crystal & symmetry & case & theory & remark & result \\
\hline
alpha-SnO & P4/nmm & O-site H & r²SCAN+rVV10 with HSE06 band edges + a hydrogenic model with r²SCAN's band mass & an unsure finite-size correction; this method missed its lab check & donor level (+/0) above E_v 0.26 eV; donor level (+/0) below E_c 0.01 eV \\
2H-WSe2 & P63/mmc & Ru at an interstitial site & DD-RSH-CAM & a lower state may be missing; less sure for a partly filled d or f shell; a charge may not be stable; this method missed its lab check & double donor level (2+/+) above E_v 0.18 eV; double donor level (2+/+) below E_c 1.33 eV; acceptor level (0/-) above E_v 1.15 eV; acceptor level (0/-) below E_c 0.36 eV; double acceptor level (-/2-) above E_v 1.35 eV; double acceptor level (-/2-) below E_c 0.16 eV \\
bixbyite In2O3 & Ia-3 & interstitial O, net spin 1 μB at charge +1 and 0 μB at charge 0 & r2SCAN meta-GGA & this method missed its lab check & donor level (+/0) above E_v 0.32 eV; donor level (+/0) below E_c 1.35 eV \\
HfZrO4 & P-1 & P at an interstitial site, ordered alloy & G₀W₀@r²SCAN + r²SCAN relaxation energies & a lower state may be missing; the host's gap may be too narrow; not converged with the cell's size; not checked against measurements & transition level (-/3-) above E_v 4.62 eV \\